Computed values

crystal	symmetry	theory	result
SrIr2GaSi	P4/nmm	r2SCAN	plasma frequency 4.03 eV; rms Fermi velocity 5.78 ×10⁵ m/s; resistivity times mean free path 18.1 ×10⁻¹⁶ Ω m²; lowest plasma frequency 3.74 eV; highest plasma frequency 4.17 eV; resistivity times mean free path along best axis 16.1 ×10⁻¹⁶ Ω m²
Tl2Cu2MnBr6	C2/m	r²SCAN+U+rVV10	energy of formation -0.76 eV per atom
ErTiSi	P4/nmm	r2SCAN	unscreened plasma energy of free electrons 2.83 eV; least unscreened plasma energy over polarisations 1.75 eV; lowest plasmon 15.73 eV; sunlight absorbed by an opaque piece 51 %; daylight through a 10 nm film 24 %; width of hyperbolic range 0.00 eV
Zr5Ir6Zn	Immm	r2SCAN	unscreened plasma energy of free electrons 4.27 eV; least unscreened plasma energy over polarisations 3.17 eV; lowest plasmon 14.04 eV; sunlight absorbed by an opaque piece 42 %; daylight through a 10 nm film 21 %; width of hyperbolic range 0.00 eV
Na2USnTe4	P2/m	r²SCAN+rVV10	net moment 0.25 μB per atom
Ti2V2Rh	I4/mmm	r2SCAN	net moment 0.00 μB per atom
BaMn4Sb12	Im-3	r²SCAN+rVV10	quadrupole coupling size (Mn) 2.63 MHz; highest NQR line (Mn) 0.696 MHz; field gradient Vzz (Sb) -19.9 ×10²¹ V/m²; field gradient's asymmetry (Sb) 0.35; quadrupole coupling size (Sb) 261 MHz; highest NQR line (Sb) 76.4 MHz
Ni5CuSb2	I4/mmm	r2SCAN	states at the Fermi level per eV per atom of its element (Ni 3d) 0.91; states at the Fermi level per eV per atom of its element (Cu 3d) 0.14; states at the Fermi level per eV per atom of its element (Sb 5s) 0.046; states at the Fermi level per eV per atom of its element (Sb 5p) 0.47
ZrRhAl	Pnma	r2SCAN	elastic constant (C44) 73.0 GPa; elastic constant (C55) 16.1 GPa; elastic constant (C66) 45.1 GPa
SrMg2SnGe	I4mm	r2SCAN	mean Bader charge (Sr) 1.39 e; mean Bader charge (Mg) 1.48 e; mean Bader charge (Sn) -2.12 e; mean Bader charge (Ge) -2.24 e
Y4Rh	Pm	r2SCAN	mean Bader charge (Y) 0.74 e; mean Bader charge (Rh) -2.97 e
Cs2I3O8(IO3)	P63	r2SCAN	hole mass (in the ab plane) 10 m_e; hole mass (along c) 3.5 m_e
RbK2Ag3Bi2	R-3m	r²SCAN+rVV10	mean Bader basin volume (Rb) 31.1 Å³; mean Bader basin volume (K) 22.3 Å³; mean Bader basin volume (Ag) 28.1 Å³; mean Bader basin volume (Bi) 46.9 Å³
SrPd2Cu3	P6/mmm	r2SCAN	mean Bader charge (Sr) 1.37 e; mean Bader charge (Pd) -0.58 e; mean Bader charge (Cu) -0.07 e
AgMn3Cr8S16	R3m	HSE06	calculated gap of one spin 2.67 eV
Rb2TeO3	P-3	r²SCAN with spin–orbit coupling	valence spin splitting 0.00 meV; valence spin splitting coefficient α 0.00 eV Å; conduction spin splitting 0.00 meV; conduction spin splitting coefficient α 0.00 eV Å
KTlH2Cl4	I422	r²SCAN shifted to the HSE06 gap with spin–orbit coupling	onset of direct absorption at 1 per μm 4.49 eV; calculated onset above band gap 0.06 eV; onset of direct absorption at 10 per μm 5.04 eV; direct absorption at 589 nm 0.00 per μm; efficiency of an ideal solar cell 0.5 μm thick by direct absorption 0.0 %
HfRhPdZn	I-4m2	r2SCAN	interband ε2 (3 eV) 13; interband ε2 (5 eV) 12
CsLiMoO4	P63	r²SCAN shifted to the HSE06 gap	onset of direct absorption at 1 per μm 6.09 eV; calculated onset above band gap 0.00 eV; onset of direct absorption at 10 per μm 6.10 eV; direct absorption at 589 nm 0.00 per μm; efficiency of an ideal solar cell 0.5 μm thick by direct absorption 0.0 %
LiSO3Cl	C2/m	r²SCAN+rVV10	hole density of states mass 6.2 m_e; effective density of valence states at 300 K 3.8e+20 per cm³; distance to the next valence band 0.01 eV
Li2MgCdBi2	P-4m2	r²SCAN+rVV10	electron mass (in the ab plane) 0.028 m_e; electron mass (along c) 0.040 m_e
CuZnF5	C2/c	r²SCAN shifted to the HSE06 gap	refractive index at 589 nm (at 43° from b) 1.86; refractive index at 589 nm (at 43° from c) 1.92; refractive index at 589 nm (nearly perpendicular to the bc plane) 2.06
Sc3PtCu2In3	P-62m	r2SCAN	resistivity times mean free path along worst axis 36.6 ×10⁻¹⁶ Ω m²
Na3Bi2PuS6	C2/m	r²SCAN shifted to the HSE06 gap	onset of direct absorption at 1 per μm 3.71 eV; calculated onset above band gap 1.02 eV; onset of direct absorption at 10 per μm 4.54 eV; direct absorption at 589 nm 0.00 per μm; efficiency of an ideal solar cell 0.5 μm thick by direct absorption 1.0 %
Ca2YNbO6	P21/c	r2SCAN	bulk over shear modulus 1.86; longitudinal sound speed 7.54 km/s; transverse sound speed 4.22 km/s; mean sound speed 4.70 km/s; Debye temperature 594 K; minimum lattice thermal conductivity 1.6 W/(m K)
grossite (CaAl4O7)	-	r2SCAN	mean Bader charge (Ca) 1.64 e; mean Bader charge (Al) 2.57 e; mean Bader charge (O) -1.70 e
EuAg4In8	I4/mmm	r2SCAN	largest spin moment within a sphere 6.93 μB
ZnPtTeO6	P-31c	r2SCAN	bulk over shear modulus 2.33; longitudinal sound speed 5.45 km/s; transverse sound speed 2.85 km/s; mean sound speed 3.18 km/s; Debye temperature 423 K; minimum lattice thermal conductivity 1.2 W/(m K)
HgTl2S	R3m	r²SCAN+rVV10	volume 29.6 Å³ per atom
Hg2CrF8	C2/m	HSE06	calculated least direct gap 2.76 eV; calculated band gap with spin-orbit coupling 2.62 eV
Ba2MgSn7	P-4m2	r2SCAN	unscreened plasma energy of free electrons 3.63 eV; least unscreened plasma energy over polarisations 2.25 eV; lowest plasmon 11.16 eV; sunlight absorbed by an opaque piece 38 %; daylight through a 10 nm film 17 %; width of hyperbolic range 0.00 eV
SrPtIn4	Pmma	r2SCAN	absorption of a small sphere in water (400 to 700 nm) 12 μm²/μm³; absorption of a small sphere in water (700 to 1350 nm) 3.1 μm²/μm³